Within OFR2, Ti$_\text{Hf}$ in rhombohedral Hf$_3$N in R-3c (1-in-24 replacement) is found to have a density of states within about 0.4 eV of the Fermi level of 0.645 states/eV per atom.
Within DFT-PBEsol, tetragonal Sc$_4$ZrN$_4$ in I4/m is found to have a density of states within about 0.4 eV of the Fermi level of 0.345 states/eV per atom.
Within DFT-r2SCAN, rhombohedral Zn$_3$Ga$_5$ in R-3m is found to have a density of states within about 0.4 eV of the Fermi level of 0.340 states/eV per atom.
Within r2SCAN+D3(BJ), Nb5Se2 in I4/mmm is found to have a density of states within about 0.4 eV of the Fermi level of 0.663 states/eV per atom.
Within DFT-HSE06, V$_\text{Hf}^{0}$ (14-fold site) in tetragonal Hf$_4$CuZn$_3$ in P4/mmm (supercell of 32 atoms) is found to have a density of states within about 0.4 eV of the Fermi level of 0.529 states/eV per atom.
Within DFT-PBEsol, V$_\text{Au}^{0}$ in hexagonal Ta$_4$AuC$_2$P in P-6m2 (supercell of 32 atoms) is found to have a density of states within about 0.4 eV of the Fermi level of 0.404 states/eV per atom.
Within DFT-r2SCAN, the (100) surface of CoIn5 in I4/mcm (3.5 Å film) (remark: doubtful) is found to have a density of states within about 0.4 eV of the Fermi level of 0.526 states/eV per atom.
Within OFR2, trigonal Ti$_2$W$_7$ in P-3m1 is found to have a density of states within about 0.4 eV of the Fermi level of 0.718 states/eV per atom.